Simulation summary

crystal & space group & case & method & remark & magnetic moment per atom [μ_B/atom] \\
\hline
PdNi5 & C2/m & - & GGA-PBEsol & - & 0.6 \\
L12 MnPt3(111) & Pm-3m & 11.3-Å-thick slab & GGA-PBE & - & 1.1 \\
1T-Li2MnO2(0001) & - & 10.5-Å-thick slab & PW91 & - & 1.0 \\
CrFe2 & Fmmm & (001) surface, 17.8 Å film & GGA-PBE & not the ground state & 1.3 \\
Co(111) & Fm-3m & 16.0-Å-thick slab & revPBE & - & 1.7 \\
D022 VPd3 & I4/mmm & - & PBE+rVV10L & - & 0.1 \\
FeTe2 & - & (010) film, about 9 Å thick & GGA-PBEsol & - & 0.3 \\
hexagonal close-packed Ni(0001) & - & 4.0-Å-thick slab & WC & - & 0.7 \\
RhCo & P-6m2 & (11-20) surface, 4.0 Å film & GGA-PBE & - & 1.5 \\
MnNiZn2(110) & P4/mmm & 7.4-Å-thick slab & GGA-PBE & - & 0.7 \\
Mn3Co3As2P & P-6 & - & GGA-PBE & - & 1.0 \\
MnI2 & P-3m1 & 2D form, 3-layer & rev-vdW-DF2 & not the ground state & 1.7 \\